With r²SCAN+rVV10, we obtain for the 197Au Mössbauer spectrum of Rb4AuHBr2 (P2/m) a quadrupole splitting ΔEQ of Au of 0.22 mm/s, an EFG Vzz (Au) of 1.95 ×10²¹ V/m² and an Au quadrupolar asymmetry parameter ηQ of 0.63.

With DFT-r2SCAN, we obtain for the Mössbauer signal from 193Ir nuclei in Ba2 Ga6 Ir1 Rh1 (C2/m) a quadrupole splitting ΔEQ of Ir of -1.65 mm/s, an EFG Vzz (Ir) of -9.94 ×10²¹ V/m² and an Ir quadrupolar asymmetry parameter ηQ of 0.69.

With DFT-r2SCAN, we obtain for the Mössbauer signal from 193Ir nuclei in Al2 Ba5 Cl1 In2 Ir1 O13 (P63/mmc) a quadrupole splitting ΔEQ of Ir of -6.67 mm/s, an EFG Vzz (Ir) of -43.2 ×10²¹ V/m² and an Ir quadrupolar asymmetry parameter ηQ of 0.04.

Calculations on the Mössbauer signal from 193Ir nuclei in Co3 Ir1 Ni4 (C2/m) with DFT-r2SCAN yield a quadrupole splitting ΔEQ of Ir of 1.37 mm/s, an EFG Vzz (Ir) of 7.71 ×10²¹ V/m² and an Ir quadrupolar asymmetry parameter ηQ of 1.

With DFT-r2SCAN, we obtain for the Mössbauer signal from 197Au nuclei in Au4 La1 Pt2 (I4/mmm) a quadrupole splitting ΔEQ of Au of 2.91 mm/s, an EFG Vzz (Au) of 23.9 ×10²¹ V/m² and an Au quadrupolar asymmetry parameter ηQ of 0.97.

Calculations on the Mössbauer signal from 193Ir nuclei in Ir1 Pt1 Sr1 (Imma) with DFT-r2SCAN yield a quadrupole splitting ΔEQ of Ir of -2.61 mm/s, an EFG Vzz (Ir) of -16.9 ×10²¹ V/m² and an Ir quadrupolar asymmetry parameter ηQ of 0.03.

Calculations on the Mössbauer signal from 193Ir nuclei in Ir1 Mo3 V4 (P4/mmm) with DFT-r2SCAN yield a quadrupole splitting ΔEQ of Ir of 0.27 mm/s, an EFG Vzz (Ir) of 1.76 ×10²¹ V/m² and an Ir quadrupolar asymmetry parameter ηQ of 0.00.

Calculations on the Mössbauer signal from 193Ir nuclei in Cu2 Ir1 S4 (Imma) with DFT-r2SCAN yield a quadrupole splitting ΔEQ of Ir of -2.37 mm/s, an EFG Vzz (Ir) of -14.3 ×10²¹ V/m² and an Ir quadrupolar asymmetry parameter ηQ of 0.69.

Calculations on the 197Au Mössbauer spectrum of MnAuSb2 (Pm) with DFT-r2SCAN yield a quadrupole splitting ΔEQ of Au of -0.32 mm/s, an EFG Vzz (Au) of -2.97 ×10²¹ V/m² and an Au quadrupolar asymmetry parameter ηQ of 0.17.

Calculations on the Mössbauer signal from 197Au nuclei in Au1 C4 Zr6 (Cmcm) with DFT-r2SCAN yield a quadrupole splitting ΔEQ of Au of 3.27 mm/s, an EFG Vzz (Au) of 27.3 ×10²¹ V/m² and an Au quadrupolar asymmetry parameter ηQ of 0.91.

With DFT-r2SCAN, we obtain for the Mössbauer signal from 197Au nuclei in Au1 Ge2 La1 (Cmcm) a quadrupole splitting ΔEQ of Au of -0.47 mm/s, an EFG Vzz (Au) of -4.13 ×10²¹ V/m² and an Au quadrupolar asymmetry parameter ηQ of 0.65.

Calculations on the Mössbauer signal from 197Au nuclei in Au1 S6 Ta2 (C2/m) with r²SCAN+rVV10 yield a quadrupole splitting ΔEQ of Au of 1.59 mm/s, an EFG Vzz (Au) of 14.9 ×10²¹ V/m² and an Au quadrupolar asymmetry parameter ηQ of 0.21.